DFT (LDA) run on NbZrTi₂Si₄ (niobium zirconium titanium silicide) (Pm), germanium-on-silicon substitution (Ge(Si)) (site 1 of 4), doped with 6.25% germanium finished: near-Fermi-level density of states (DOS, window half-width ≈ 0.4 eV) = 0.443 states/eV per atom
DFT (PBE) run on IrCu2 (P-3m1), neutral Ir vacancy, under -1.5% of biaxial strain in the (0001) plane ({111} on the underlying cubic axes), 27-atom cell finished: near-Fermi-level density of states (DOS, window half-width ≈ 0.4 eV) = 0.651 states/eV per atom
PBE+D3 run on CSi₃ (P-4m2), neutral carbon interstitial (Cᵢ), 32-atom supercell finished: near-Fermi-level density of states (DOS, window half-width ≈ 0.4 eV) = 0.139 states/eV per atom
DFT (LDA) run on MoVS2Se2 (P-6m2), neutral H interstitial, 24-atom cell finished: near-Fermi-level density of states (DOS, window half-width ≈ 0.4 eV) = 0.334 states/eV per atom, net spin magnetic moment per cell = 0.001 μB, maximum atom-resolved spin moment = 0.000 μB
DFT (PBEsol) run on Rh-Al compound RhAl₅ (Amm2) finished: near-Fermi-level density of states (DOS, window half-width ≈ 0.4 eV) = 0.384 states/eV per atom
DFT (r2SCAN) run on NaTiO₂ (sodium titanium oxide) (R3m), cobalt-on-titanium substitution (Co(Ti)), substituted fraction x = 1/7 finished: near-Fermi-level density of states (DOS, window half-width ≈ 0.4 eV) = 0.206 states/eV per atom, degree of spin polarisation around EF = 82.13 %, net spin magnetic moment per cell = 6 μB, maximum atom-resolved spin moment = 2.012 μB
r2SCAN+D3(BJ) run on TaWS₄ (tantalum tungsten sulfide) (P-6m2), lanthanum-on-tantalum substitution (La(Ta)), substituted fraction x = 1/4 finished: near-Fermi-level density of states (DOS, window half-width ≈ 0.4 eV) = 0.227 states/eV per atom
DFT (PBEsol) run on Heusler TiAlRu2 (Fm-3m), Nb substituting for Al, 12.5% Nb (remark: doubtful) finished: near-Fermi-level density of states (DOS, window half-width ≈ 0.4 eV) = 0.578 states/eV per atom
DFT (PBEsol) run on Pt₅ZnP (platinum zinc phosphide) (P4/mmm) (remark: doubtful) finished: near-Fermi-level density of states (DOS, window half-width ≈ 0.4 eV) = 0.409 states/eV per atom
DFT (r2SCAN) run on Y-Ga compound YGa₂ (P6/mmm), neutral gallium vacancy (V(Ga)), 24-atom supercell finished: near-Fermi-level density of states (DOS, window half-width ≈ 0.4 eV) = 0.499 states/eV per atom
DFT (PBE) run on Hf₂Ti₅IrSi₈ (hafnium titanium iridium silicide) (Pm) finished: near-Fermi-level density of states (DOS, window half-width ≈ 0.4 eV) = 0.475 states/eV per atom
DFT (r2SCAN) run on tetragonal tungsten disilicide finished: near-Fermi-level density of states (DOS, window half-width ≈ 0.4 eV) = 0.103 states/eV per atom
PW91 run on ordered Ta₀.₅Nb₀.₅N (Pmm2), carbon-on-nitrogen substitution (C(N)) (next to 4 Nb and 2 Ta), substituted fraction x = 1/16 (remark: doubtful: the average over energy may be far from the value at the Fermi level itself, and can even change the other way) finished: near-Fermi-level density of states (DOS, window half-width ≈ 0.4 eV) = 0.172 states/eV per atom
LAK run on RuSi₂ (ruthenium silicide) (Fm-3m) finished: near-Fermi-level density of states (DOS, window half-width ≈ 0.4 eV) = 0.601 states/eV per atom
DFT (r2SCAN) run on HfZr₂CN₂ (P3m1), oxygen-on-nitrogen substitution (O(N)) (next to 3 Hf and 3 Zr), substituted fraction x = 1/8 finished: near-Fermi-level density of states (DOS, window half-width ≈ 0.4 eV) = 0.272 states/eV per atom
DFT (PBE) run on Pt-Cu-Al compound Pt₂CuAl (P4/mmm), germanium-on-aluminum substitution (Ge(Al)), substituted fraction x = 1/8 finished: near-Fermi-level density of states (DOS, window half-width ≈ 0.4 eV) = 0.218 states/eV per atom